Computed values

crystal & space group & case & method & remark & result \\
\hline
Zr2Si & I4/mcm & -1.6% biaxial strain in the (001) plane & mBEEF & - & N(E) within ~0.2 eV of EF 0.509 states/eV per atom; E_strain 8.646 meV/atom; half-trace of the in-plane stress tensor (compression negative) -4.293 GPa \\
rhombohedral Ti3O & R-3c & - & PBEsol & - & N(E) within ~0.2 eV of EF 0.560 states/eV per atom \\
tetragonal VSb2 & I4/mcm & -3% biaxial strain in (110), no Poisson relaxation & LDA & - & N(E) within ~0.2 eV of EF 0.749 states/eV per atom; E_strain 34.21 meV/atom; half-trace of the in-plane stress tensor (compression negative) -10.37 GPa \\
tetragonal NiPdIn4 & P4/mmm & - & PBEsol & - & N(E) within ~0.2 eV of EF 0.425 states/eV per atom; orientationally averaged unscreened plasma frequency 7.310 eV; unscreened plasma energy in the basal plane 7.520 eV; unscreened plasma frequency along c 6.871 eV; ρ0λ averaged over transport directions 9.507 10⁻¹⁶ Ω m²; in-plane ρλ product 8.997 10⁻¹⁶ Ω m² \\
CaZn2Ga4 & I4/mmm & - & r2SCAN+SOC & - & N(E) within ~0.2 eV of EF 0.273 states/eV per atom \\
infinite-layer CaCuO2 & - & - & PBEsol & - & N(E) within ~0.2 eV of EF 0.175 states/eV per atom; average band velocity magnitude at EF 6.709 10⁵ m/s; orientationally averaged unscreened plasma frequency 4.352 eV; unscreened plasma energy in the basal plane 5.312 eV; unscreened plasma frequency along c 0.616 eV; ρ0λ averaged over transport directions 18.29 10⁻¹⁶ Ω m² \\
orthorhombic CdPb4S2Se3 & Imm2 & in the CdHg4S2Se3 lattice & r2SCAN+SOC & - & N(E) within ~0.2 eV of EF 0.069 states/eV per atom \\
hexagonal Sc3PtGa5 & P-62m & - & HSE06 & - & N(E) within ~0.2 eV of EF 0.184 states/eV per atom \\
NiAuTe & F-43m & on the lattice of NiCuTe & WC & - & N(E) within ~0.2 eV of EF 0.393 states/eV per atom; average band velocity magnitude at EF 7.814 10⁵ m/s; maximum local spin moment 0.000 μ_B \\
rhombohedral Sc2ZrN2 & R-3m & - & LDA & - & N(E) within ~0.2 eV of EF 0.473 states/eV per atom \\
cubic IrPdCuAl & F-43m & - & r2SCAN+SOC & - & N(E) within ~0.2 eV of EF 0.372 states/eV per atom \\
BaCu4As2 & Cmmm & at 20 GPa & OFR2 & - & N(E) within ~0.2 eV of EF 0.340 states/eV per atom \\
cubic Ni3Al & Fm-3m & - & rev-vdW-DF2 & - & N(E) within ~0.2 eV of EF 0.721 states/eV per atom; average band velocity magnitude at EF 3.031 10⁵ m/s \\
trigonal HfNbGaC & P-3m1 & - & PBEsol & - & N(E) within ~0.2 eV of EF 0.289 states/eV per atom; Voigt–Reuss–Hill shear modulus 116.5 GPa; polycrystalline Young's modulus (Hill) 284.1 GPa; elastic stiffness constant C11 330.1 GPa; elastic stiffness constant C12 88.04 GPa; elastic stiffness constant C13 101.1 GPa \\
C49 TiSi2 & - & (100)-plane biaxial strain: +2% & PBEsol & - & N(E) within ~0.2 eV of EF 0.269 states/eV per atom; E_strain 9.065 meV/atom; half-trace of the in-plane stress tensor (compression negative) 5.101 GPa \\
tetragonal Nb2Zn & I4/mcm & - & AM05 & - & N(E) within ~0.2 eV of EF 0.798 states/eV per atom \\
cubic TiCr2 & Fd-3m & +3% biaxial strain in (001), no Poisson relaxation & HSEsol & - & N(E) within ~0.2 eV of EF 0.340 states/eV per atom; E_strain 34.75 meV/atom; half-trace of the in-plane stress tensor (compression negative) 13.80 GPa \\
tetragonal MoSe2 & P42/mnm & - & r2SCAN+SOC & - & N(E) within ~0.2 eV of EF 0.663 states/eV per atom \\
infinite-layer SrCuO2 & - & - & mBEEF & - & N(E) within ~0.2 eV of EF 0.178 states/eV per atom; average band velocity magnitude at EF 6.822 10⁵ m/s \\
In2SnBi2 & C2/m & -0.5% biaxial strain in the (100) plane & r²SCAN & doubtful & N(E) within ~0.2 eV of EF 0.421 states/eV per atom; E_strain 0.301 meV/atom \\
rhombohedral SrNiSi2 & R-3m & - & LDA & - & N(E) within ~0.2 eV of EF 0.326 states/eV per atom; average band velocity magnitude at EF 6.215 10⁵ m/s; orientationally averaged unscreened plasma frequency 4.517 eV; unscreened plasma energy in the basal plane 4.962 eV; unscreened plasma frequency along c 3.459 eV; ρ0λ averaged over transport directions 17.18 10⁻¹⁶ Ω m² \\
Sc3NiAl3Si2 & P-62m & - & LDA (VWN) & - & N(E) within ~0.2 eV of EF 0.458 states/eV per atom \\
tetragonal MgHfPt4Zn2 & P4/mmm & - & r2SCAN+SOC & - & N(E) within ~0.2 eV of EF 0.288 states/eV per atom \\
Ta3W2Nb & P4/mmm & - & LDA (VWN) & - & N(E) within ~0.2 eV of EF 0.965 states/eV per atom \\
orthorhombic VCu5 & Cmmm & - & r²SCAN & not the ground state & N(E) within ~0.2 eV of EF 0.510 states/eV per atom; spin polarization near EF 18.80 %; maximum local spin moment 2.073 μ_B \\
orthorhombic WNbC2 & Pmm2 & - & LDA (VWN) & - & N(E) within ~0.2 eV of EF 0.629 states/eV per atom; average band velocity magnitude at EF 3.600 10⁵ m/s \\
orthorhombic La2ZnSi & Amm2 & - & PBEsol & - & N(E) within ~0.2 eV of EF 0.844 states/eV per atom; average band velocity magnitude at EF 2.365 10⁵ m/s; orientationally averaged unscreened plasma frequency 2.398 eV; ρ0λ averaged over transport directions 29.71 10⁻¹⁶ Ω m²; Voigt–Reuss–Hill shear modulus 14.37 GPa; polycrystalline Young's modulus (Hill) 39.71 GPa \\
1T-PdTe2 & - & uniaxial [0001] strain of -0.75% & HSE06 & - & N(E) within ~0.2 eV of EF 0.384 states/eV per atom; average band velocity magnitude at EF 7.090 10⁵ m/s; E_strain 0.196 meV/atom; uniaxial stress σ (positive in tension) -0.435 GPa \\
trigonal KSi & P3m1 & - & vdW-DF-cx & - & N(E) within ~0.2 eV of EF 0.340 states/eV per atom; average band velocity magnitude at EF 3.435 10⁵ m/s \\
orthorhombic AgAl5 & Pmmm & - & HSEsol & - & N(E) within ~0.2 eV of EF 0.276 states/eV per atom \\
rhombohedral Pt2NiCuAl2 & R3m & +6.75% shear, axes [1-100] and [11-20] & r2SCAN+rVV10 & - & N(E) within ~0.2 eV of EF 0.472 states/eV per atom; E_strain 0.987 meV/atom; shear stress 0.323 GPa \\
orthorhombic WRuAg2 & Cmcm & - & r²SCAN & - & N(E) within ~0.2 eV of EF 0.534 states/eV per atom \\